Crystal; Symmetry; Case; Method; Remark; Result
bixbyite Y2O3 exposing an adsorbate-free (111) plane; -; "surface Y atom (bonded to 5 O, and to F of the adsorbate; 1.2 Å below the adsorbate-free surface's top heavy atom) beside reacted hexafluoroacetylacetone (enol) (split into C5HF6O2 (on Y) and H (on O)), surface coverage 0.52 nm⁻²"; r²SCAN+rVV10; other products may be lower; "d_min(Y–O) 2.21 Å; longest Y-O bond distance 2.25 Å; Y(surface)-F(adsorbate) bond distance 2.71 Å"
F⁻-mediated splitting of GeH2(SiH3)-OH (SiGe model cluster) at its Ge–O bond under aqueous conditions; -; microsolvated by 3 extra waters, 1 mol/L etchant, associative route; LC-ωPBE-D3(BJ)/SMD//B3LYP-D4; "this method missed its lab check; rough, as its top isn't a saddle"; log10(k_Eyring/s⁻¹) per bond at 25 °C with 1 mol/L etchant -2.9
pristine (110) surface of rutile TiO2; -; ordered monolayer of C6H6O (R-OH → RO* + H*, R = phenyl, H* on a surface anion), 5.23 molecules/nm², 2 per cell; optB88-vdW on rev-vdW-DF2 geometries; "not checked against measurements; sensitive to the slab's thickness; not every molecule is bonded to the surface; protons moved, so the layer isn't quite the equation's product"; monolayer formation energy per molecule from the uncoated substrate and the vapor (negative values favorable) -1.30 eV
monoclinic HfO2; P21/c; Ba on Hf's site next to Ta on Hf's site, net spin 1 μB at charge 0 and 0 μB at charge -1, in a metastable form at charge -1; DD-r²SCAN + one-dimensional multiphonon theory with HSE06 coupling; "one charge is never the lowest (negative U); the host also self-traps holes; from an extrapolated curve; such values missed their lab check badly, and real capture can be far faster"; hole capture cross-section σp at room temperature via direct multiphonon emission, defect charge q = -1 before capture 2.9e-15 cm²
V substituted at the Ti position in non-crystalline Ti42Si8N50; -; mean value over the sites sampled; r²SCAN; "not checked against measurements; a learned potential made the glass"; E_sub with μ_V and μ_Ti set to the bulk elements 1.06 eV
hydroxylated α-Al2O3(0001), with 5.1 terminal OH and 5.1 bridging OH per nm²; -; "Si atom (in SiH3; bonded to 3 H, and to O of the surface) of the adsorbed product of the step O-H* + SiH3(NiPr2) → O-SiH3* + HNiPr2, coverage 0.73 per nm²"; r²SCAN ΔSCF on r²SCAN+rVV10 geometries; "its lab check passed, but had no case like this; the product may have lower forms"; EB(Si 2p3/2) (adsorbate-free surface E_vac = 0, calibrated to one experimental line) 106.56 eV
gaseous CoCp(C2H4); -; name: (cyclopentadienyl)(ethylene)cobalt; ωB97M-V//ωB97X-D3(BJ); "not checked against measurements; unsure, as CCSD(T) disagrees"; "adiabatic electron affinity 0.50 eV; first VDE of the corresponding monoanion 0.57 eV"
a-GaZnO (Ga:Zn = 2:1); -; Zn atom (bonded to 4 O at 1.90 to 2.26 Å), pristine structure from quench run 4; r²SCAN; "such values missed their lab check; a learned potential made the glass"; "⁶⁷Zn NMR quadrupolar coupling parameter C_Q 23.9 MHz; η (EFG) 0.12"
amorphous GeO2; -; reaction Ge-O + NH3 → Ge-NH2 + H-O of one molecule with one Ge-O bond, at one 1.76 Å bond picked as typical, with the attacked Ge bonded to O at 1.76, O at 1.76, O at 1.76 and O at 1.77 Å, and the leaving O to 2 Ge at an angle of 126° to the bond, in the product; r²SCAN+rVV10; "a learned potential made the glass; other bonds change too"; "d(Ge–O) between the attacked and leaving atoms 4.19 Å; internuclear distance r between the attacked germanium and the nitrogen of the attacking molecule 1.92 Å; distance between the N of the molecule and the transferred H 3.40 Å; leaving O–transferred H separation 0.97 Å"
reaction Co(acac)3* → Co(CH3C(O)CHC(CH2)O)(acac)2* + H* on Co/Si-terminated CoSi(100) precovered with 5.1 Cl per nm²; -; 1.56 nm² cell, acac: acetylacetonate; harmonic transition-state theory on rev-vdW-DF2; "this method missed its lab check on clean surfaces' barriers; may be too fast, as any rise to the separated fragments isn't counted"; "log10 of the forward rate coefficient in s⁻¹ at 200 °C -8.5; log10 of the forward rate coefficient in s⁻¹ at 300 °C -5.6; log10 of the forward rate coefficient in s⁻¹ at 400 °C -3.6; log10(reaction probability per collision from the gas) at 300 °C, site blocking by the layer ignored -19.0"
shorted SrRuO3(001)/PbTiO3(001)/SrRuO3(001) MFM stack (tetragonal P4mm ferroelectric, RuO2 electrode termination); -; 17 cation planes thick, PbO-terminated, cubic perovskite SrRuO3 electrodes strained to the film, abrupt single-domain model, with Ca replacing all outermost cations at the top interface, P pointing away from the top interface, planes counted from the top interface; r²SCAN+rVV10; not checked against measurements; "PDOS of cation plane 13 at the Fermi level 4.8e-05 per eV per cation; PDOS of cation plane 14 at the Fermi level 0.0013 per eV per cation; PDOS of cation plane 15 at the Fermi level 0.0028 per eV per cation; PDOS of cation plane 16 at the Fermi level 0.022 per eV per cation; PDOS of cation plane 17 at the Fermi level 0.10 per eV per cation"
a-In–Ga–Zn–O with cation ratio In:Ga:Zn = 10:1:1; -; "O atom (bonded to 3 In and 1 Zn; 2.86 Å from the defect) at an O vacancy (charge +2; the missing O was bonded to 4 In; nearest metals In at 2.1 Å, In at 2.4 Å, In at 2.4 Å, In at 2.7 Å and In at 3.6 Å)"; r²SCAN; "not checked against measurements; a learned potential made the glass; without the cell's charged background, about 0.2 eV higher per unit of positive charge; with the core hole its sign may differ"; "initial-state contribution to the O 1s binding energy shift from the average over O atoms in the defect-free film -0.09 eV; initial-state ΔBE(O 1s) vs. the same atom without the defect 0.31 eV"